Calculated properties

We ran PBEsol on the (10-10) surface of Ta2NbC3 [P-3m1] (5.4 Å film) and found that its workfunction is 4.3 eV. We ran PBE on a neutral Si vacancy (site 1 of 5) in SnSi5C6 [P3m1] (36-atom cell) (remark: doubtful: the moment doesn't fit the electron count, so bands are partly filled on this k-mesh) and found that its M_tot per cell is 1.5 μ_B and its maximum local spin moment is 0.188 μ_B. We ran PBE on MgMn2Ir(1 0 0) surface [Ama2, #40] (d_slab = 9.0 Å) (remark: not the ground state) and found that its electronic DOS in a window of about ±0.2 eV centered on the Fermi energy is 0.987 states/eV per atom, its spin polarization near the Fermi level is -17.13 % and its maximum local spin moment is 3.783 μ_B. When ordered IrAl0.25Ga0.75 [Im-3m, #229] is calculated with PBEsol (remark: doubtful), the electronic DOS in a window of about ±0.4 eV centered on the Fermi energy is 0.336 states/eV per atom.